Calculated properties

Compound & Space group & Method & Result \\
\hline
HgCdO$_2$ & R$\bar{3}$m & the study of doping limits (r²SCAN, against HSE06's band edges) & p-type doping limit above the valence-band top -0.09 eV; n-type doping limit below the conduction-band bottom -1.12 eV \\
Ruddlesden-Popper Ba$_2$PbO$_4$ & I4/mmm & the study of doping limits (r²SCAN+rVV10, against HSE06's band edges) & p-type doping limit above the valence-band top 0.86 eV; n-type doping limit below the conduction-band bottom -0.67 eV \\
TiO(SO$_4$) & Pnma & the study of doping limits (r²SCAN, against HSE06's band edges) & p-type doping limit above the valence-band top 2.18 eV; n-type doping limit below the conduction-band bottom 0.31 eV \\
monoclinic GaTe & - & the study of doping limits (r²SCAN+rVV10, against HSE06's band edges) & p-type doping limit above the valence-band top -0.69 eV; n-type doping limit below the conduction-band bottom 0.10 eV \\
K$_2$S$_2$ & Cmce & the study of doping limits (r²SCAN+rVV10, against HSE06's band edges) & p-type doping limit above the valence-band top 0.20 eV \\
BaSr2Be2O3TeSe & R3 & the study of doping limits (r²SCAN, against HSE06's band edges) & p-type doping limit above the valence-band top 0.02 eV; n-type doping limit below the conduction-band bottom -0.66 eV \\
Li$_2$Mg$_{12}$InGaS$_{16}$ & P4/mmm & the study of doping limits (r²SCAN, against HSE06's band edges) & p-type doping limit above the valence-band top 1.06 eV; n-type doping limit below the conduction-band bottom 1.06 eV; lower doping limit 1.06 eV \\
CaSe & R-3m & the study of doping limits (r²SCAN, against HSE06's band edges) & p-type doping limit above the valence-band top -0.62 eV; n-type doping limit below the conduction-band bottom -0.77 eV; higher doping limit -0.62 eV \\
tetragonal PbTiO$_3$ & - & the study of doping limits (r²SCAN, against HSE06's band edges) & p-type doping limit above the valence-band top 0.24 eV; n-type doping limit below the conduction-band bottom 0.54 eV \\
Cu$_3$Sc$_2$InO$_6$ & P6$_3$/mcm & the study of doping limits (r²SCAN, against HSE06's band edges) & p-type doping limit above the valence-band top -0.35 eV; n-type doping limit below the conduction-band bottom 1.65 eV \\
perovskite-type RbTaO$_3$ & - & the study of doping limits (r²SCAN, against HSE06's band edges) & p-type doping limit above the valence-band top 1.09 eV; n-type doping limit below the conduction-band bottom -1.01 eV \\
Tl$_3$NbS$_4$ & Pnma & the study of doping limits (r²SCAN+rVV10, against HSE06's band edges) & p-type doping limit above the valence-band top 0.54 eV \\
half-Heusler ScPtSb & F$\bar{4}$3m & the study of doping limits (r²SCAN, against HSE06's band edges) & p-type doping limit above the valence-band top -1.30 eV; n-type doping limit below the conduction-band bottom -0.15 eV \\
Ba$_2$HfTiO$_6$ & Fm$\bar{3}$m & the study of doping limits (r²SCAN, against HSE06's band edges) & p-type doping limit above the valence-band top 0.85 eV; n-type doping limit below the conduction-band bottom -0.55 eV \\
rutile GeO$_2$ & - & the study of doping limits (r²SCAN, against HSE06's band edges) & p-type doping limit above the valence-band top 0.51 eV \\
Zn2TeS & I-42d & the study of doping limits (r²SCAN+rVV10, against HSE06's band edges) & p-type doping limit above the valence-band top -0.43 eV; n-type doping limit below the conduction-band bottom 0.34 eV; higher doping limit 0.34 eV \\